ZnTiO3 (P-1)
functional: r2SCAN+D3(BJ)
static k value: 14.5
expt.: ZnTiO3 (ilmenite, R-3): static permittivity 21 (ceramic, microwave, about 10 GHz)

CdZn4S3Se2 (R3m), on the lattice of MgZn4S3Se2
functional: GGA-PBEsol
remark: doubtful
static k value: 9.5